First-principles data

## nickel orthotitanate in Fd-3m, no. 227, substitutional Al impurity at the Ti site, 25% Al-doped
PBEsol results
net spin moment of the cell: 15 μB
largest spin moment on one atom: 1.432 μB

## monoclinic hafnia in P2_1/c, no. 14, substitutional N impurity at the O site (4-fold site), 12.5% N-doped
r2SCAN results
net spin moment of the cell: 1 μB

## lithium nitrate in R-3c, no. 167, neutral Li-site vacancy, supercell of 40 atoms
PBEsol+D3 results
net spin moment of the cell: 1 μB
largest spin moment on one atom: 0.057 μB

## In3As2Sb in I-4m2, no. 119, substitutional Si impurity at the Sb site, substituted fraction x = 1/5
revPBE results
remark: doubtful
net spin moment of the cell: 0.373 μB
largest spin moment on one atom: 0.070 μB

## SiGe5N8 in Pm, no. 6, neutral Ge-site vacancy (site 4 of 5), supercell of 42 atoms
optB86b-vdW results
net spin moment of the cell: 4 μB
largest spin moment on one atom: 0.665 μB

## CdZnGa4O8 in F-43m, Ni substituting for Ga, 1 in 8
PBEsol results
net spin moment of the cell: 0.999 μB
largest spin moment on one atom: 0.734 μB

## InAl5N6 in Cm, no. 8, neutral Al-site vacancy (site 5 of 5), supercell of 36 atoms
LAK results
net spin moment of the cell: 3 μB
largest spin moment on one atom: 0.511 μB

## alpha-silicon nitride, neutral N-site vacancy (site 2 of 4), supercell of 28 atoms
PBE results
net spin moment of the cell: 1 μB
largest spin moment on one atom: 0.104 μB

## SnSi4C5 in R3m, no. 160, substitutional N impurity at the C site (site 3 of 5), 6.67% N-doped
r2SCAN results
remark: doubtful
net spin moment of the cell: 0.250 μB
largest spin moment on one atom: 0.019 μB

## MoSSe in P-6m2, no. 187, neutral Mo-on-S antisite defect, 24-atom supercell at +2% (0001) epitaxial strain
PBE+D2 results
net spin moment of the cell: 2 μB
largest spin moment on one atom: 1.563 μB

## MgCd2Zn3O6 in Cm, neutral Cd vacancy (site 1 of 2), 36-atom cell
PBE+D3(BJ) results
net spin moment of the cell: 1.987 μB
largest spin moment on one atom: 0.296 μB

## MoWSe4 in P-6m2, neutral W vacancy, 24-atom cell
r2SCAN+rVV10 results
remark: doubtful: the moment doesn't fit the electron count, so bands are partly filled on this k-mesh
net spin moment of the cell: 1.861 μB
largest spin moment on one atom: 0.255 μB

## lanthanum yttrium oxide in P-3m1, no. 164, substitutional N impurity at the O site (next to 4 Y), 5.56% N-doped
BLYP results
net spin moment of the cell: 1.002 μB
largest spin moment on one atom: 0.431 μB

## InGaAlN3 in Imm2, no. 44, substitutional Cd impurity at the In site, substituted fraction x = 1/5
PBEsol results
net spin moment of the cell: 0.912 μB
largest spin moment on one atom: 0.141 μB

## In4GaP2As3 in Cm, no. 8, neutral In-site vacancy (site 2 of 4), supercell of 30 atoms
PBEsol results
remark: doubtful: the moment doesn't fit the electron count, so bands are partly filled on this k-mesh
net spin moment of the cell: 0.748 μB
largest spin moment on one atom: 0.084 μB

## Hf3TiO8 in I-42m, no. 121, neutral interstitial H atom, supercell of 24 atoms
r2SCAN results
remark: doubtful
net spin moment of the cell: 0.180 μB
largest spin moment on one atom: 0.392 μB